When SnSiTe3 [P-31m] (-1.5% biaxial strain in the (0001) plane) is calculated with r²SCAN+rVV10, the lattice parameter along the a axis is 7.007 Å, the cell parameter along the c axis is 7.306 Å, the crystallographic density D_x is 5.661 g/cm3, the average nearest-neighbor distance ⟨d_NN⟩ is 2.584 Å, the shortest Si–neighbor distance in the first coordination shell is 2.330 Å and the maximum distance from Si to its first-shell neighbors is 2.508 Å. We ran r2SCAN on La2Pt8P [Amm2] (+1.6% uniaxial strain along [100]) and found that its lattice parameter along the a axis is 4.349 Å, its unit-cell parameter b is 17.49 Å, its cell parameter along the c axis is 5.421 Å, its crystallographic density D_x is 15.06 g/cm3, its average nearest-neighbor distance ⟨d_NN⟩ is 2.571 Å and its shortest P–neighbor distance in the first coordination shell is 2.224 Å. When PdZrF6 [R-3] (at 6 GPa) is calculated with r2SCAN, the lattice parameter along the a axis is 4.913 Å, the crystallographic density D_x is 5.054 g/cm3, the average nearest-neighbor distance ⟨d_NN⟩ is 2.023 Å, the shortest Zr–neighbor distance in the first coordination shell is 2.008 Å, the maximum distance from Zr to its first-shell neighbors is 2.008 Å and the ΔV/V is -14.89 %. When Ag2AlGaSe4 [I-4, #82] (+0.8% (001) biaxial strain) is calculated with r2SCAN, the lattice parameter along the a axis is 6.053 Å, the cell parameter along the c axis is 10.83 Å, the crystallographic density D_x is 5.259 g/cm3, the average nearest-neighbor distance ⟨d_NN⟩ is 2.469 Å, the shortest Ga–neighbor distance in the first coordination shell is 2.423 Å and the maximum distance from Ga to its first-shell neighbors is 2.423 Å.